{"formula": "monoclinic hafnium dioxide", "case": "interstitial Ir atom (Irᵢ), charge +2, spin 1/2, about Ci symmetry, nucleus: Hf with 7 O at 2.02 to 2.29 Å, 4.73 Å from the atom with the most spin, mean of 2 alike", "xc": "DD-PBE0 on HSE06 geometries", "spin density integrated over the atom's Voronoi cell [electrons]": 0.007}
{"formula": "4H-SiC", "sg": "P63mc", "case": "C on Si's site next to Cl on C's site, 4H polytype, charge 0, spin 1/2, on the hexagonal site of C and the quasi-cubic site of Si, about Cs symmetry, nucleus: Si with 3 C at 1.83 Å, 1 Cl at 2.51 Å and 2 Si at 2.64 to 2.65 Å, with the most spin", "xc": "PBEsol on HSE06 geometries", "spin density integrated over the atom's Voronoi cell [electrons]": 0.272}